Calculated properties

We ran r2SCAN meta-GGA on a sheet of ZrSeTe and found that its electron affinity (EA) is 4.86 eV.

When MgHg2Te3 [P3m1, trigonal] is calculated with r2SCAN meta-GGA, the a is 4.631 Å and the length of lattice vector c is 22.55 Å.

When the (001) surface of Rh5NiIn6 [P2/m] (13.7 Å film) is calculated with HSE06 hybrid DFT, the D(E) averaged from about 0.2 eV below to about 0.2 eV above EF is 0.301 states/eV per atom.

When Fe3Ge [Pm-3m, cubic] is calculated with PBEsol+DMFT, the largest screened d-shell local moment in the paramagnetic phase is 1.766 Bohr magnetons and the maximum short-time (τ = 0) d-shell moment is 2.315 Bohr magnetons.

We ran r2SCAN meta-GGA on N_{i}^× in FeIr4ZnGa2 [P4/mmm, tetragonal] (32 atoms per supercell, pure elements as reference) and found that its ΔEf is 3.61 eV.

When a neutral P vacancy (next to 4 Hf and 5 Ti) in HfTi3P2 [I4mm] (30-atom cell) is calculated with DFT (PBEsol), the D(E) averaged from about 0.4 eV below to about 0.4 eV above EF is 0.690 states/eV per atom.

We ran SevenNet-0 (machine-learned potential) on Te substituting for Bi in Cu2BiO4 [C2/c] (1 in 4) and found that its substitution energy is 1.01 eV.

We ran optB86b-vdW on Pu (0 1 0) [Fddd, orthorhombic] (film thickness 9.7 Å) and found that its E_vac − EF is 3.43 eV.

We ran r2SCAN+SOC on Cd substituting for Zn in LaZnIn [P63mc] (1 in 8) and found that its substitution energy is -0.02 eV.

We ran HISS on zinc-blende ZnPo (1 1 0) (film thickness 6.7 Å) and found that its computed bandgap is 1.98 eV.

We ran HSE06 hybrid DFT on Sc8AlInBi2N4 [Imm2] (remark: doubtful: it includes the strain energy of another functional's geometry) and found that its excess enthalpy over a mechanical mixture of P-6m2 Sc4InBiN2 and P-6m2 Sc4AlBiN2 is 1.038 meV per atom.

When MgZr6Sn [P-6m2, hexagonal] is calculated with r2SCAN meta-GGA, the ΔHf is -0.20 eV/atom.

When the (311) surface of Ni3Si [Pm-3m] (7.3 Å film) is calculated with DFT (PBEsol), the surface energy σ is 2.67 J/m^2.

When a (110) film of TiAg2Al (about 8 Å thick, with W for the outermost Ti) is calculated with rMS-RPBEl (remark: doubtful), the D(E) averaged from about 0.2 eV below to about 0.2 eV above EF is 0.791 states/eV per atom.

We ran SevenNet-l3i5 (machine-learned potential) on Mg_{Pd}^× (site 4 of 5) in MgTiPd14 [P4/mmm, tetragonal] (32 atoms per supercell, pure elements as reference) and found that its ΔEf is -0.72 eV.

We ran r2SCAN meta-GGA on Mg3ZnC4N8 [R-3m, rhombohedral] and found that its ΔHf is -0.62 eV/atom.

When MgV2Se4 (0 1 0) [C2/m, monoclinic] (film thickness 5.1 Å) is calculated with DFT (PBEsol), the E_vac − EF is 4.75 eV.

We ran SevenNet-0 (machine-learned potential) on Pb_{Zr} in ZrNb3C2N2 [P4/mmm, tetragonal] (substituted fraction x = 1/4) and found that its substitution energy is 6.68 eV.

We ran r2SCAN meta-GGA on Cu2Sb-type MnAlGe [P4/nmm, tetragonal] and found that its a is 3.859 Å and its length of lattice vector c is 5.987 Å. Experiment gives it a = 3.91, c = 5.943 Å (tetragonal, X-ray diffraction).

When AgCu9 (0 1 0) [C2/m, monoclinic] (film thickness 5.4 Å) is calculated with r2SCAN meta-GGA (remark: doubtful), the D(E) averaged from about 0.2 eV below to about 0.2 eV above EF is 0.356 states/eV per atom.

We ran HSE06+D3(BJ) on Ta_{Nb}^× (site 2 of 2) in TaNb2MoS8 [Cm, monoclinic] (24 atoms per supercell, pure elements as reference) (remark: doubtful: it includes the strain energy of another functional's geometry) and found that its ΔEf is -0.08 eV.

When Cd_{Sn}^× in Cd2SnGeAs4 [I-42m, tetragonal] (supercell of 32 atoms) is calculated with r2SCAN meta-GGA, the average outward displacement of the defect's nearest neighbors is -0.031 Å and the maximum change in position of a host atom is 0.092 Å.

We ran r2SCAN meta-GGA on Au2Cu2Al3InTe8 [C2] and found that its V/N is 29.4 Å3/atom.

We ran DFT-LDA on a sheet of Hf3S2SeTe3 (remark: doubtful) and found that its ionization potential is 4.97 eV.